DFT results

Compound & Symmetry & Case & Functional & Result \\
\hline
rhombohedral holmium oxide fluoride & - & - & r2SCAN & ΔE(VB1–VB2) 0.40 eV \\
monoclinic C$_{9}$H$_{19}$O$_{4}$PSi & P2$_{1}$ & - & HSE06 & calculated smallest direct gap 6.22 eV; calculated energy gap including spin-orbit interaction 6.13 eV \\
hexagonal GaCu$_{2}$Ba & P6$_{3}$/mmc & - & r2SCAN & G 21.9 GPa; modulus of elasticity in tension 58.0 GPa; Poisson ratio (ν) 0.33; calculated density 6.18 g/cm^3; bulk modulus (K) 54.4 GPa; universal anisotropy 4.5 \\
tetragonal Ga$_{8}$PtZr$_{2}$ & P4/mmm & - & r2SCAN & elastic stiffness constant C$_{11}$ 167 GPa; elastic stiffness constant C$_{12}$ 65.8 GPa; elastic stiffness constant C$_{13}$ 89.5 GPa; elastic stiffness constant C$_{33}$ 173 GPa; elastic stiffness constant C$_{44}$ 43.6 GPa; elastic stiffness constant C$_{66}$ 37.8 GPa \\
tetragonal ZrMn$_{2}$F$_{8}$ & I-4 & - & r2SCAN+U shifted to the HSE06 gap & direct-transition absorption onset at α = 1 × 10⁴ cm⁻¹ 6.42 eV; calculated absorption onset energy minus bandgap 0.55 eV; direct-transition absorption onset at α = 10 × 10⁴ cm⁻¹ 6.89 eV; direct absorption coefficient at 589 nm 0.00 per μm; ideal PCE at 0.5 μm absorber thickness (direct transitions only) 0.0 % \\
BiGaWO6 & P-31c, No. 163 & - & r2SCAN & elastic stiffness constant C$_{11}$ 283 GPa; elastic stiffness constant C$_{12}$ 134 GPa; elastic stiffness constant C$_{13}$ 101 GPa; elastic stiffness constant C$_{33}$ 174 GPa; elastic stiffness constant C$_{44}$ 69.9 GPa; elastic stiffness constant C$_{15}$ 26.2 GPa \\
hexagonal Al$_{3}$TiHf$_{2}$ & P6$_{3}$/mmc & - & r2SCAN & magnetisation μ$_{0M}$ 0.094 T; spin polarisation at the Fermi level 36 % \\
Mg3MnAu6 & P21/m & - & r2SCAN & occupation n_3d per Mn atom 5.5; Mn 3d-band center vs. E$_{F}$ (occupied states) -3.54 eV; occupation n_5d per Au atom 9.8; Au 5d-band center vs. E$_{F}$ (occupied states) -4.87 eV \\
triclinic HgCu$_{2}$BiLaSr$_{3}$O$_{10}$ & P1 & - & r2SCAN+U & EFG V$_{zz}$ (La) -4.45 ×10²¹ V/m²; La-site field-gradient asymmetry parameter 0.13; abs(C$_{Q}$) for La 22.2 MHz; La NQR frequency ν$_{NQR}$ (highest line) 4.75 MHz; EFG V$_{zz}$ (Bi) -43.2 ×10²¹ V/m²; Bi-site field-gradient asymmetry parameter 0.57 \\
Tl & Im-3m & - & r2SCAN & N(E$_{F}$) including spin-orbit coupling 0.46 per eV per atom \\
cubic Au$_{2}$Sc$_{6}$CO & Fm-3m & Mössbauer signal from 197Au nuclei & r2SCAN & Mössbauer quadrupole splitting of gold 0.00 mm/s \\
monoclinic Ga$_{2}$Ca$_{5}$Ge$_{5}$ & C2/m & - & r2SCAN & formation energy -0.57 eV/atom \\
Li2YBiS4 & P2/m & - & r2SCAN & electron effective mass m$_{e}$* along the b direction 0.22 m_0; electron mass parallel to the c-axis 0.49 m_0; electron effective mass perpendicular to the bc plane 16 m_0 \\
KGe2Cl6 & C2/m & - & r2SCAN+rVV10 & absorption cross section per unit volume of a small sphere in water from 400 to 700 nm 24 μm²/μm³; absorption cross section per unit volume of a small sphere in water from 700 to 1350 nm 1.4 μm²/μm³ \\
monoclinic La$_{4}$GeBi$_{2}$Se & P2/m & - & HSE06 & calculated band-gap energy 0.00 eV \\
Tl5BiF8 & R-3m & - & r2SCAN & electron DOS mass m$_{de}$ 3.7 m_0; conduction-band effective DOS at 300 K 1.8e+20 cm^-3; energy separation to the next conduction band 0.00 eV; m$_{h}$ 2.0 m_0; m*$_{DOS}$,h 2.0 m_0; valence band effective density of states N$_{v}$ at 300 K 7.1e+19 cm^-3 \\